DFT results

AlGa2AsSb2 [No. 44] by PBE -> wavenumber of the lowest-lying optical phonon at the Brillouin zone centre (negative if imaginary) 52.51 cm^-1
lithium gallium sulfide (LiGaS2) [No. 164], biaxially strained by +1.5% in the (0001) plane by PBEsol -> wavenumber of the lowest-lying optical phonon at the Brillouin zone centre (negative if imaginary) 141.3 cm^-1, ε_∞ (isotropic average) 7.499, directionally averaged long-wavelength refractive index 2.738, refractive index difference n_e − n_o -0.268
PbInTi6 [No. 187] by PET-OMAD-S (machine-learned potential) -> wavenumber of the lowest-lying optical phonon at the Brillouin zone centre (negative if imaginary) 40.00 cm^-1
FeBr2, sheet by PBEsol -> wavenumber of the lowest-lying optical phonon at the Brillouin zone centre (negative if imaginary) 92.84 cm^-1
wurtzite CuCl [P63mc], -0.8% uniaxial strain along [1-100] by PBE -> wavenumber of the lowest-lying optical phonon at the Brillouin zone centre (negative if imaginary) 35.52 cm^-1
PtNa2Si2 [No. 164] by PET-MAD-S 1.6 (machine-learned potential) -> wavenumber of the lowest-lying optical phonon at the Brillouin zone centre (negative if imaginary) 52.51 cm^-1
stannic oxide (SnO2) [No. 186] by PBE+D3(BJ) -> wavenumber of the lowest-lying optical phonon at the Brillouin zone centre (negative if imaginary) 44.94 cm^-1, ε_∞ (isotropic average) 4.223; vs experiment: SnO2 (rutile, P42/mnm): electronic permittivity 4
CoAgAl5 [Cm] by MACE-MPA-0 (machine-learned potential) -> wavenumber of the lowest-lying optical phonon at the Brillouin zone centre (negative if imaginary) 61.01 cm^-1
BaSc2ZrO6 [I-42m] by rigid-ion Morse (force field) -> wavenumber of the lowest-lying optical phonon at the Brillouin zone centre (negative if imaginary) -216.2 cm^-1
TiPtSi4 [R-3m] by PET-OMat-S (machine-learned potential) -> wavenumber of the lowest-lying optical phonon at the Brillouin zone centre (negative if imaginary) 76.18 cm^-1
CuLiIBr [No. 156] by PET-MAD-S 1.6 (machine-learned potential) -> wavenumber of the lowest-lying optical phonon at the Brillouin zone centre (negative if imaginary) 36.24 cm^-1
α-tungsten(VI) oxide [No. 129], biaxially strained by -4.5% in the (110) plane by PBEsol -> wavenumber of the lowest-lying optical phonon at the Brillouin zone centre (negative if imaginary) -329.8 cm^-1